DFT results

Calculations on US4Cl in P-1 with r2SCAN+rVV10 shifted to the HSE06 gap yield a static refractive index n(0) of 2.66, an electronic part of the relative permittivity (ε_el) of 7.10, a 589 nm refractive index of 2.69, a birefringence Δn at long wavelengths of 0.493, an optical anisotropy Δn (589 nm) of 0.703 and an optical absorption edge at 1 μm⁻¹ (direct transitions only) of 1.78 eV. With r²SCAN, we obtain for NbNiB in C2/m a colour parameter L* of 76, a CIELAB a* of 1, a yellowness (b*) of -1 and a C* (CIELAB color) of 2.